Calculated properties

[r2SCAN] amorphous InGaZnO4 of low density (5.24 g/cm³), O atom (bonded to 2 In and 1 Ga; 3.74 Å from the defect) at an O vacancy (charge +2; the missing O was bonded to 2 Ga and 1 Zn; nearest metals Zn at 1.7 Å, Ga at 2.6 Å, Ga at 2.8 Å, Ga at 3.6 Å and Ga at 3.7 Å) (remark: such values missed their lab check; a learned potential made the glass; includes a lasting rearrangement of the glass): quadrupole coupling C_Q of ¹⁷O = 5.19 MHz, field-gradient asymmetry η = 0.15
[LAK on r2SCAN geometries] amorphous In2O3 (a-In2O3), O atom (bonded to 4 In; 2.60 Å from the defect) at interstitial H (charge -1; as H on metal; nearest metals In at 1.8 Å, In at 1.9 Å, In at 3.2 Å, In at 3.3 Å and In at 3.4 Å) (remark: such values missed their lab check; a learned potential made the glass; usually not the lowest form at this charge; includes a lasting rearrangement of the glass; the sign means little, as η is near 1): quadrupole coupling C_Q of ¹⁷O = 1.36 MHz
[HSE06 on r2SCAN geometries] amorphous oxide with a metal composition of In:Ga:Zn = 1:3:2, O atom (bonded to 2 Ga and 2 Zn; 3.27 Å from the defect) at an O vacancy holding one H (charge -1; as H on metal; the missing O was bonded to 2 Ga and 1 Zn; nearest metals Zn at 1.2 Å, Ga at 1.8 Å, Ga at 2.2 Å, Zn at 3.1 Å and Zn at 3.6 Å) (remark: such values missed their lab check; a learned potential made the glass; metals trap two of the electrons, and in HSE06 such forms are almost never as stable as charge +1; includes a lasting rearrangement of the glass): quadrupole coupling C_Q of ¹⁷O = 2.40 MHz
[r2SCAN] amorphous In-Ga-Zn oxide (In:Ga:Zn = 2:1:1), O atom (bonded to 2 In and 1 Zn; 2.87 Å from the defect) at an O vacancy holding two H (charge 0; as two H on metals; the missing O was bonded to 3 In and 1 Zn; nearest metals In at 2.0 Å, In at 2.2 Å, In at 2.3 Å, Zn at 3.1 Å and Ga at 3.6 Å) (remark: such values missed their lab check; a learned potential made the glass): quadrupole coupling C_Q of ¹⁷O = 2.89 MHz, field-gradient asymmetry η = 0.71
[HSE06 on r2SCAN geometries] amorphous oxide with a metal composition of In:Ga:Zn = 5:1:3, O atom (bonded to 2 In and 1 Zn; 3.18 Å from the defect) at interstitial H (charge -1; as a hydroxyl; nearest metals Zn at 2.6 Å, In at 2.8 Å, In at 2.9 Å, In at 3.1 Å and In at 3.1 Å) (remark: such values missed their lab check; a learned potential made the glass; metals trap two of the electrons, and in HSE06 such forms are almost never as stable as charge +1; includes a lasting rearrangement of the glass): quadrupole coupling C_Q of ¹⁷O = 5.48 MHz
[LAK on r2SCAN geometries] a-InZnO (In:Zn = 1:3), O atom (bonded to 4 Zn; 3.87 Å from the defect) at interstitial H (charge +1; as a hydroxyl; nearest metals Zn at 2.5 Å, Zn at 2.5 Å, Zn at 2.5 Å, Zn at 2.6 Å and Zn at 2.7 Å) (remark: such values missed their lab check; a learned potential made the glass): quadrupole coupling C_Q of ¹⁷O = 3.66 MHz
[HSE06 on r2SCAN geometries] amorphous In-Zn oxide (In:Zn = 2:1), O atom (bonded to 2 In and 2 Zn; 3.15 Å from the defect) at an O vacancy (charge 0; the missing O was bonded to 2 In and 2 Zn; nearest metals In at 1.7 Å, Zn at 2.2 Å, In at 2.4 Å, Zn at 2.6 Å and Zn at 3.3 Å) (remark: such values missed their lab check; a learned potential made the glass): quadrupole coupling C_Q of ¹⁷O = -2.07 MHz
[HSE06 on r2SCAN geometries] amorphous In-Zn oxide (In:Zn = 1:5), O atom (bonded to 4 Zn at 1.93 to 2.00 Å) (the lower in coupling of 2 such), defect-free, quenched sample 1 (remark: such values missed their lab check; a learned potential made the glass): quadrupole coupling C_Q of ¹⁷O = -2.33 MHz
[HSE06 on r2SCAN geometries] a-InZnO (In:Zn = 1:2), O atom (bonded to 3 In and 1 Zn; 2.97 Å from the defect) at an O vacancy (charge +2; the missing O was bonded to 3 In and 2 Zn; nearest metals Zn at 2.2 Å, In at 2.4 Å, In at 2.4 Å, Zn at 2.4 Å and In at 2.6 Å) (remark: such values missed their lab check; a learned potential made the glass): quadrupole coupling C_Q of ¹⁷O = 1.49 MHz
[r2SCAN] a-InGaO (In:Ga = 1:5), O atom (bonded to 2 In and 1 Ga; 2.46 Å from the defect) at interstitial H (charge +1; as a hydroxyl; nearest metals Ga at 2.3 Å, Ga at 2.4 Å, Ga at 2.5 Å, In at 3.1 Å and In at 3.2 Å) (remark: such values missed their lab check; a learned potential made the glass): quadrupole coupling C_Q of ¹⁷O = 5.08 MHz, field-gradient asymmetry η = 0.80
[r2SCAN with semicore states] amorphous oxide with a metal composition of In:Ga:Zn = 2:1:3, O atom (bonded to 1 In, 1 Ga and 2 Zn at 1.87 to 2.15 Å), defect-free quenched configuration #2 (remark: such values missed their lab check; a learned potential made the glass): quadrupole coupling C_Q of ¹⁷O = 2.18 MHz
[r2SCAN] amorphous In-Ga-Zn oxide (In:Ga:Zn = 1:1:2), O atom (bonded to 2 In and 2 Zn; 3.20 Å from the defect) at interstitial H (charge +1; as a hydroxyl; nearest metals Zn at 2.2 Å, Zn at 2.5 Å, In at 2.6 Å, In at 2.8 Å and In at 2.8 Å) (remark: such values missed their lab check; a learned potential made the glass): quadrupole coupling C_Q of ¹⁷O = -2.68 MHz, field-gradient asymmetry η = 0.85
[HSE06 on r2SCAN geometries] amorphous In-Ga-Zn oxide (In:Ga:Zn = 2:2:1), O atom (bonded to 1 In and 2 Ga at 1.84 to 2.15 Å), defect-free, quenched sample 1 (remark: such values missed their lab check; a learned potential made the glass): quadrupole coupling C_Q of ¹⁷O = 6.70 MHz
[LAK on r2SCAN geometries] amorphous oxide with a metal composition of In:Ga:Zn = 10:1:1, O atom (bonded to 4 In; 2.65 Å from the defect) at an O vacancy holding one H (charge -1; as H on metal; the missing O was bonded to 3 In; nearest metals In at 2.1 Å, In at 2.2 Å, In at 2.3 Å, In at 2.6 Å and In at 3.6 Å) (remark: such values missed their lab check; a learned potential made the glass; it may ionize in a larger cell; metals trap two of the electrons, and in HSE06 such forms are almost never as stable as charge +1): quadrupole coupling C_Q of ¹⁷O = 1.71 MHz
[LAK on r2SCAN geometries] amorphous oxide with a metal composition of In:Ga:Zn = 4:2:3, O atom (bonded to 2 In and 1 Ga at 1.91 to 2.16 Å), defect-free quenched configuration #4 (remark: such values missed their lab check; a learned potential made the glass): quadrupole coupling C_Q of ¹⁷O = 3.61 MHz
[r2SCAN] a-InZnO (In:Zn = 5:1), O atom (bonded to 3 In and 1 Zn; to 4 In without the defect; 3.46 Å from the defect) at an O vacancy (charge 0; the missing O was bonded to 4 In; nearest metals In at 1.8 Å, In at 2.0 Å, In at 2.8 Å, In at 2.8 Å and In at 3.7 Å) (remark: such values missed their lab check; a learned potential made the glass; the structure isn't a minimum in HSE06; it may ionize in a larger cell; includes a lasting rearrangement of the glass): quadrupole coupling C_Q of ¹⁷O = 3.25 MHz, field-gradient asymmetry η = 0.88
[LAK on r2SCAN geometries] amorphous oxide with a metal composition of In:Ga:Zn = 3:1:2, O atom (bonded to 2 In, 1 Ga and 1 Zn; 3.18 Å from the defect) at an O vacancy holding one H (charge -1; as H on metal; the missing O was bonded to 4 In; nearest metals In at 1.9 Å, In at 2.0 Å, In at 2.3 Å, In at 2.3 Å and Ga at 3.5 Å) (remark: such values missed their lab check; a learned potential made the glass; metals trap two of the electrons, and in HSE06 such forms are almost never as stable as charge +1): quadrupole coupling C_Q of ¹⁷O = -2.59 MHz
[r2SCAN] a-InGaO (In:Ga = 1:2), O atom (bonded to 3 Ga at 1.88 to 1.96 Å), defect-free quenched configuration #1 (remark: such values missed their lab check; a learned potential made the glass): quadrupole coupling C_Q of ¹⁷O = 6.12 MHz, field-gradient asymmetry η = 0.36